Calculated properties

With PET-MAD-S 1.6 (machine-learned potential), we obtain for a neutral titanium-site vacancy (site 3 of 3) in Ti3V2CN4 [I4mm, No. 107] (pure-element reservoirs, 50-atom supercell) an E_form of 3.81 eV.